Sr₃Mn₂SbO₈ [Pmm2, no. 25] by PBE+U => formation energy -2.5 eV/atom
ZrPtS₄ [P2/m, no. 10], +2% [001] uniaxial strain by PBE+D3(BJ) => energy relative to the unstrained cell 2.000 meV/atom, uniaxial stress, positive in tension 1.604 GPa
Ba₃Zr₂O₇ [I4/mmm, no. 139] by PBE (remark: doubtful: it includes the strain energy of another functional's geometry) => formation energy -3.2 eV/atom
BAl3N4 [Cm] by LDA => calculated band gap 3.6 eV